Calculated properties

1. Al3Sc (space group Pm-3m), L12 structure, under a constant hydrostatic pressure of 4 GPa, in tension along [111], other stresses relaxed, stress and strain counted from the hydrostatic state: r²SCAN (remark: past the first instability in r2SCAN) transverse strain ε$_⊥$ orthogonal to [1$\bar{1}$0] and the load under an applied tensile strain of 32.5% -2.1 %
2. zinc monoxide (space group P6$_3$mc), wurtzite structure, in tension along [10-11], other stresses relaxed: r²SCAN lateral strain in the [$\bar{1}$2$\bar{1}$0] direction at 15% elongation -3.6 %, lateral strain in the [$\bar{1}$2$\bar{1}$0] direction at 17.5% elongation -3.8 %, lateral strain in the [$\bar{1}$2$\bar{1}$0] direction at 18.8% elongation -3.7 %, lateral strain in the [$\bar{1}$2$\bar{1}$0] direction at 20% elongation -3.6 %, lateral strain in the [$\bar{1}$2$\bar{1}$0] direction at 20.6% elongation -3.5 %
3. rhodium monosilicide (space group P2$_1$3), B20 structure, in tension along [110], other stresses relaxed: r²SCAN lateral strain in the [001] direction at 11.1% elongation -3.5 %, lateral strain in the [001] direction at 11.5% elongation -3.9 %, lateral strain in the [001] direction at 12.5% elongation -3.9 %, lateral strain in the [001] direction at 12.8% elongation -3.8 %, lateral strain in the [001] direction at 13.1% elongation -3.8 %, lateral strain in the [001] direction at 13.8% elongation -3.7 %
4. HfS2 (space group P-3m1), 1T polytype, in tension along [2-1-10], other stresses relaxed: r2SCAN+rVV10 (remark: past the first instability in r2SCAN+rVV10) lateral strain in the [01$\bar{1}$0] direction at 25.6% elongation -5.7 %
5. tantalum trialuminide (space group I4/mmm), D022 structure, under a constant hydrostatic pressure of 4 GPa, in tension along [001], other stresses relaxed, stress and strain counted from the hydrostatic state: r²SCAN lateral strain in the [100] direction at 1% elongation -0.2 %, lateral strain in the [100] direction at 2.5% elongation -0.4 %, lateral strain in the [100] direction at 5% elongation -0.7 %, lateral strain in the [100] direction at 7.5% elongation -1.0 %, lateral strain in the [100] direction at 10% elongation -1.2 %, lateral strain in the [100] direction at 12.5% elongation -1.3 %
6. wolfram (space group Im$\bar{3}$m), ordered alloy with Zr on 1 of 16 W sites, neutral W15Zr cell of symmetry Pm-3m, in tension along [100], other stresses relaxed: r²SCAN transverse strain ε$_⊥$ orthogonal to [010] and the load under an applied tensile strain of 15% -4.2 %, transverse strain ε$_⊥$ orthogonal to [010] and the load under an applied tensile strain of 17.5% -5.1 %, transverse strain ε$_⊥$ orthogonal to [010] and the load under an applied tensile strain of 20% -5.9 %
7. SiO2 (space group P41212), α-cristobalite structure, in tension along [110], other stresses relaxed: r²SCAN (remark: past the first instability in r2SCAN) transverse strain ε$_⊥$ orthogonal to [001] and the load under an applied tensile strain of 14.7% 1.6 %
8. dititanium nitride (space group P4$_2$/mnm), anti-rutile-type structure, in tension along [001], other stresses relaxed: r²SCAN lateral strain in the [100] direction at 1% elongation -0.2 %, lateral strain in the [100] direction at 2.5% elongation -0.5 %, lateral strain in the [100] direction at 5% elongation -1.0 %, lateral strain in the [100] direction at 7.5% elongation -1.5 %, lateral strain in the [100] direction at 10% elongation -2.0 %, lateral strain in the [100] direction at 12.5% elongation -2.6 %
9. WC (space group P-6m2), WC-type structure, under a constant hydrostatic tension of 2 GPa, in tension along [2-1-10], other stresses relaxed, stress and strain counted from the hydrostatic state: r²SCAN lateral strain in the [0001] direction at 15% elongation -1.6 %, lateral strain in the [0001] direction at 17.5% elongation -1.9 %, lateral strain in the [0001] direction at 20% elongation -2.0 %, lateral strain in the [0001] direction at 22.5% elongation -2.2 %, lateral strain in the [0001] direction at 25% elongation -2.5 %, lateral strain in the [0001] direction at 27.5% elongation -2.7 %
10. Rh (space group Fm-3m), in tension along [211], other stresses relaxed: r²SCAN (remark: run without spin, though a magnetic state lies lower at the highest stress) lateral strain in the [01$\bar{1}$] direction at 1% elongation -0.3 %, lateral strain in the [01$\bar{1}$] direction at 2.5% elongation -0.7 %, lateral strain in the [01$\bar{1}$] direction at 5% elongation -1.2 %, lateral strain in the [01$\bar{1}$] direction at 7.5% elongation -1.6 %
11. molybdenum (space group Im$\bar{3}$m), ordered alloy with Os on 1 of 16 Mo sites, neutral Mo15Os cell of symmetry Pm-3m, in tension along [100], other stresses relaxed: r²SCAN lateral strain in the [010] direction at 12.5% elongation -3.5 %, lateral strain in the [010] direction at 13.8% elongation -4.0 %, lateral strain in the [010] direction at 15% elongation -4.6 %
12. osmium (space group P6$_3$/mmc), in tension along [10-10], other stresses relaxed: r²SCAN lateral strain in the [$\bar{1}$2$\bar{1}$0] direction at 1% elongation -0.2 %, lateral strain in the [$\bar{1}$2$\bar{1}$0] direction at 2.5% elongation -0.5 %, lateral strain in the [$\bar{1}$2$\bar{1}$0] direction at 5% elongation -0.9 %, lateral strain in the [$\bar{1}$2$\bar{1}$0] direction at 7.5% elongation -1.3 %, lateral strain in the [$\bar{1}$2$\bar{1}$0] direction at 10% elongation -1.4 %, lateral strain in the [$\bar{1}$2$\bar{1}$0] direction at 12.5% elongation -1.7 %
13. KTaO3 (space group Pm-3m), cubic perovskite structure, in tension along [110], other stresses relaxed: r²SCAN (remark: run without spin, though a magnetic state lies lower at the highest stress; past the first instability in r2SCAN) transverse strain ε$_⊥$ orthogonal to [001] and the load under an applied tensile strain of 30% -4.8 %, transverse strain ε$_⊥$ orthogonal to [001] and the load under an applied tensile strain of 32.5% -4.7 %, transverse strain ε$_⊥$ orthogonal to [001] and the load under an applied tensile strain of 35% -4.6 %, transverse strain ε$_⊥$ orthogonal to [001] and the load under an applied tensile strain of 37.5% -4.6 %, transverse strain ε$_⊥$ orthogonal to [001] and the load under an applied tensile strain of 40% -4.5 %, transverse strain ε$_⊥$ orthogonal to [001] and the load under an applied tensile strain of 42.5% -4.6 %